First-principles data

Q: What does DFT-HSE06 give for 3-fold coordinated vacancy in 5-nm-thick HfO2 on 3-nm-thick SiO2?
A: The binding energy is 0.000 eV.